Ti16MnC8As7 (P-6m2) / PBEsol / density: 5.79 g/cm³ / energy above competing phases: 74 meV/atom / states at Fermi level: 0.61 per eV per atom
monoclinic La5NO2S4 (No. 12) / r2SCAN / density: 5.41 g/cm³ / energy above competing phases: 3 meV/atom / cohesive energy: 6.30 eV/atom
rhombohedral GaLaTe2 (No. 166) / r²SCAN+rVV10 / bulk modulus: 32 GPa
tetragonal Ag3GeTe4 (No. 121) / r²SCAN+rVV10 / volume: 30.5 Å³ per atom
trigonal As2Lu3Se (No. 164) / r²SCAN+rVV10 / volume: 22.4 Å³ per atom
tetragonal AsCuGa2S2 (No. 119) / r2SCAN / density: 4.74 g/cm³ / energy above competing phases: 39 meV/atom / cohesive energy: 3.65 eV/atom
tetragonal Nb7O32Si8Ti (No. 121) / HSE06 / density: 4.72 g/cm³ / energy above competing phases: 108 meV/atom
tetragonal As4GeSiSr2 (No. 82) / r²SCAN+rVV10 / density: 4.66 g/cm³ / energy above competing phases: 50 meV/atom / cohesive energy: 3.84 eV/atom